Computed values

formula & symmetry & method & remark & magnetic moment [μB/atom] \\
\hline
Y$_2$Hf$_3$CN$_4$ & R$\bar{3}$m & DFT (r2SCAN) & - & 0.00 \\
MoHg$_7$P$_{12}$N & P6$_3$ & r2SCAN+rVV10 & the magnetic order is undecided & 0.00 \\
TaCuGa$_2$ & P4/mmm & DFT (r2SCAN) & - & 0.00 \\
KSbS$_2$ & P2/c & DFT-PBEsol & - & 0.00 \\
In$_{15}$GaN$_{16}$ & P3m1 & r2SCAN+rVV10 & - & 0.00 \\
Tl$_7$Sc$_9$O$_{24}$ & P$\bar{1}$ & DFT (r2SCAN) & - & 0.00 \\
Cu$_4$Ga & I4/m & DFT (r2SCAN) & - & 0.00 \\
Ti$_7$CuC$_6$N$_2$ & Fm$\bar{3}$m & DFT (r2SCAN) & - & 0.00 \\